First-principles data

## BaFeO₂Br [C2/m]
r2SCAN+U shifted to the HSE06 gap results
index of refraction at 589 nm almost perpendicular to the ab-plane: 1.87
RI at 589 nm (vibration direction 43° from a): 1.99
n(589 nm) at 43° from the b axis: 2.01

## RbAg2BiCl6 [R3]
r2SCAN+rVV10 shifted to the HSE06 gap results
ordinary index no at 589 nm (E ⊥ c): 1.99
c-axis refractive index at 589 nm: 1.97

## SmBS₃ [Pna2₁]
r2SCAN shifted to the HSE06 gap results
refractive index along the a axis at 589 nm: 2.53
index of refraction along b at a wavelength of 589 nm: 2.65
c-axis refractive index at 589 nm: 2.63

## Na₂ZrCl₆ [R3̄]
r2SCAN+rVV10 shifted to the HSE06 gap results
ordinary index no at 589 nm (E ⊥ c): 1.81
c-axis refractive index at 589 nm: 1.80

## K₂NaGaO₃ [Cmme]
r2SCAN shifted to the HSE06 gap results
refractive index along the a axis at 589 nm: 1.69
index of refraction along b at a wavelength of 589 nm: 1.69
c-axis refractive index at 589 nm: 1.67

## TlP₂IO₈ [C2/m]
r2SCAN shifted to the HSE06 gap results
RI at 589 nm (vibration direction 30° from a): 1.99
index of refraction along b at a wavelength of 589 nm: 2.10
principal index of refraction at λ = 589 nm with vibration direction 25° from c: 2.14

## Cs₄Cd₂PbSn [Amm2]
r2SCAN shifted to the HSE06 gap+SOC results
refractive index along the a axis at 589 nm: 3.78
index of refraction along b at a wavelength of 589 nm: 2.61
c-axis refractive index at 589 nm: 3.94

## BaP₂TeS₈ [R3̄]
r2SCAN shifted to the HSE06 gap results
ordinary index no at 589 nm (E ⊥ c): 4.35
c-axis refractive index at 589 nm: 4.73

## Na₄CaH₆ [Cmcm]
r2SCAN shifted to the HSE06 gap results
refractive index along the a axis at 589 nm: 1.76
index of refraction along b at a wavelength of 589 nm: 1.75
c-axis refractive index at 589 nm: 1.76

## Sr₃SiO [Imma]
r2SCAN+rVV10 shifted to the HSE06 gap results
refractive index along the a axis at 589 nm: 3.33
index of refraction along b at a wavelength of 589 nm: 3.41
c-axis refractive index at 589 nm: 3.40

## NaCaAs [Pnma]
r2SCAN shifted to the HSE06 gap results
refractive index along the a axis at 589 nm: 3.37
index of refraction along b at a wavelength of 589 nm: 3.46
c-axis refractive index at 589 nm: 3.52

## Sm₃CoAlS₇ [P6₃]
r2SCAN shifted to the HSE06 gap results
ordinary index no at 589 nm (E ⊥ c): 2.58
c-axis refractive index at 589 nm: 3.01